## Si3Ge (112) [diamond structure (110)]/HfSiO4 (101) heterojunction
r2SCAN+rVV10 with HSE06 band edges results
valence offset (film less substrate): 3.14 eV
conduction offset (film less substrate): -3.32 eV

## 1L-SnO/1L-WSSe
r2SCAN+rVV10 with HSE06 band edges results
remark: this method failed a lab check: barrier for holes
hole barrier from the lower sheet into the upper: 0.902 eV

## VIr3 (100)/ZnAl2Se4 (100) interface
r2SCAN+rVV10 results
shortest distance across: 2.38 Å
interface dipole: -0.703 eV

## Pm-3m YPd3(100) on Fd-3m C(100), fit 3
r2SCAN+rVV10 with HSE06 band edges results
remark: this method failed a lab check: a barrier's change between two metals on one substrate
electron barrier: 4.36 eV
hole barrier: 0.943 eV